Calculated properties

With HSE, we obtain for the Σ5 (110)/(7-10)[001] asymmetric tilt grain boundary in diamond-cubic Si (remark: not checked against measurements) a work of separation, W_sep of 2.84 J/m².
Calculations on a Si atom (bonded to 2 H and 2 I, and to O of the surface) of intact adsorbed SiH2I2 on Ir(111), with a quarter layer of O in fcc hollows (2×2) (coverage 0.98 per nm²) with PBEsol ΔSCF on r²SCAN+rVV10 geometries (remark: not checked against measurements; at best metastable, as a reacted form is lower) yield a ΔBE(Si 2p3/2) vs. Si bonded to 2 H and 2 I in SiH2I2(g) after adding Φ of the adsorbate-free surface of -1.71 eV.
Calculations on Ir on Hf's site in monoclinic HfO2 in P21/c with DD-RSH-CAM yield a zero-phonon transition energy for electron capture by the q = 0 defect of 3.63 eV, a reorganization energy for electron capture by the q = 0 defect of 0.96 eV, an average phonon energy ⟨ħω⟩ for electron trapping at a defect of charge 0 of 74 meV, a lower bound on the Huang–Rhys factor S for electron capture in charge state 0 of 13.0, a classical electron capture barrier ΔE_b (initial charge 0) of 1.86 eV and a free-to-bound emission peak (radiative electron capture, initial q = 0) of 2.67 eV.
Calculations on the reaction AsO2H⁺(g) → AsO2⁺(g) + H(g) with ωB97M-V//ωB97X-D3(BJ) (remark: not checked against measurements) yield an energy of dissociation at 0 K of 1.57 eV.
With r²SCAN, we obtain for Si at the Σ17 (410)[001] symmetric tilt grain boundary in fcc Cu (one solute atom per 0.79 nm²) (remark: only its sign was checked against measurements) a Rice-Wang change in work of separation per solute atom, solute left in its as-cleaved position (negative if embrittling) of 0.00 eV and a change in work of separation per area, solute retained at the site exposed by cleavage of 0.00 J/m².
Calculations on the reaction Mo((CH3)3CN)2Cl2(g) + 3/4 (CH3)2NNH2(g) → Mo(s) + 5/2 CH3C(CH3)NH(g) + 3/4 CH3NCH2(g) + 1/4 CH3CN(g) + 2 HCl(g) with optB88-vdW//rev-vdW-DF2 (remark: this method missed its lab check, putting depositions too far uphill) yield an electronic contribution to the reaction energy of 3.31 eV, a Gibbs reaction energy at 200 °C, all gases at 1 bar each of 0.03 eV, a Gibbs reaction energy at 300 °C, all gases at 1 bar each of -0.57 eV and a Gibbs reaction energy at 400 °C, all gases at 1 bar each of -1.17 eV.
With transition-state theory on optB88-vdW//r²SCAN+rVV10, we obtain for the reaction HfCl4 → HfCl3* + Cl* (with further changes of bonds) on bare NiSi(010), in the setting Pnma, whose b is the shortest axis (1.13 nm² cell, gas at 10 Pa) (remark: r2SCAN+rVV10 missed its lab check on sticking probabilities; includes a rearrangement of the surface; other bonds change too; the product can fall back, so it assumes a further step that takes 1 s; the product is barely a minimum; the slab has a lower form) a log10(net TOF / s⁻¹) at 150 °C, without competing reactions of -3.1, a log10(net TOF / s⁻¹) at 250 °C, without competing reactions of -2.4, a log10(net TOF / s⁻¹) at 350 °C, without competing reactions of -3.6 and a log10(net TOF / s⁻¹) at 450 °C, without competing reactions of -4.9.
Calculations on a free-standing 0.8 nm thick (0001) film of MoP (molybdenum phosphide) in P-6m2 (5 atomic layers, Mo-terminated on both sides, T = 300 K, transport along [11-20]) with r²SCAN (remark: not checked against measurements; magnetic here, unlike the bulk, perhaps spuriously; functionals differ widely on its moments) yield a ballistic conductance per unit width for a Fermi level shift of -0.2 eV of 9.40 G₀/nm, a ballistic conductance per unit width for a Fermi level shift of -0.1 eV of 8.82 G₀/nm, a ballistic conductance per unit width for a Fermi level shift of +0.1 eV of 6.40 G₀/nm and a ballistic conductance per unit width for a Fermi level shift of +0.2 eV of 7.28 G₀/nm.